Simulation summary

Task: estimate the hybrid DFT (HSE06) result for a Br-on-Te substitution in MoSeTe (P-3m1) (+1.2% biaxial strain in the (0001) plane (indexed on the ordered cell), 1 in 8).
Answer: calculated highest occupied to lowest unoccupied eigenvalue gap 0.000 eV and highest spin magnetic moment among all atomic sites 0.333 μB

Task: estimate the DFT-PBEsol result for a neutral O vacancy in Li2CuO2 (Immm) (25-atom cell) (remark: doubtful).
Answer: density of electronic states g(E) within roughly 0.4 eV on either side of the Fermi level 0.304 states/eV per atom

Q: What does DFT-PBEsol give for a Sn-on-Mo substitution in MoC (P6_3/mmc) (sublattice concentration 1/18)?
A: The density of electronic states g(E) within roughly 0.4 eV on either side of the Fermi level is 0.357 states/eV per atom.

Q: What does hybrid DFT (HSE06) give for a rock salt SnTe(110) slab (6.8 Å thin film)?
A: The vacuum work function is 4.55 eV.
Experiment gives SnTe (Fm-3m) a work function of 5.1 eV (8e+20 carriers per cm³, p-type, from Al-Al2O3-SnTe junction, tunnelling).

Task: estimate the DFT-PBE result for a (001)-oriented surface of galena (PbS) (Fm-3m) (9.0 Å thin film).
Answer: VBM depth below vacuum 4.51 eV
In experiments on PbS (Fm-3m), the ionisation energy is 5 eV (photoemission threshold).

Q: What does HSEsol give for a neutral Ge vacancy (next to 3 Ge and 1 Si) in Ge2Si (C2/m) (+0.5% equibiaxial strain in (001) ∥ cubic {311}, supercell size: 36 atoms) (remark: doubtful: the step to a band edge, which was taken from another method's bands, may not hold here)?
A: The calculated highest occupied to lowest unoccupied eigenvalue gap is 0.000 eV.

Task: estimate the PET-OMAD-S+D3(BJ) (machine-learned potential) result for a Li3PSe4(100) slab (I-42m) (6.0 Å thin film).
Answer: E_surf 0.63 J m-2

Q: What does r²SCAN+rVV10 give for a C-on-As substitution in ordered LiZnAs0.25P0.75 (P-43m) (sublattice concentration 1/4) (remark: doubtful)?
A: The ΔE_sub is 3.36 eV.